niobium phosphide [I4_1md, #109], -2% uniaxial deformation along [001] / PBEsol / average transverse strain 0.519 %